First-principles data

thermal ALD of IrSi on Si-terminated IrSi(011) (axes b < a < c) from Ir(acac)3, then SiH4, then H2, doses: 10 Pa for 2 s then 100 Pa for 10 s then 100 Pa for 10 s, with 5 s purges, acac: acetylacetonate by a mean-field microkinetic model on rev-vdW-DF2 (worse than guessing on published processes) (remark: this model missed its lab check; growth from the precursor alone may be false; the model has no sink for the precursor's carbon, so any that stays limits growth; no growth of IrSi, with solid SiO2 favoured; that may be false, as this functional puts deposition too far uphill; not yet steady) -> net Ir growth per cycle (100 °C) 0.00 atoms/nm², net Si growth per cycle (100 °C) 0.00 atoms/nm²
thermal ALD of Ir on Ir(111) using Ir(Me-amd)(CO)2 and H2, doses: 10 Pa for 2 s then 100 Pa for 10 s, with 5 s purges, Me-amd: N,N'-dimethylacetamidinate by a mean-field microkinetic model on r2SCAN+rVV10//rev-vdW-DF2 (worse than guessing on published processes) (remark: this model missed its lab check; the model has no sink for the precursor's carbon, so any that stays limits growth; no growth of Ir; that may be false, as this functional puts deposition too far uphill; not yet steady) -> net Ir growth per cycle (100 °C) 0.041 atoms/nm²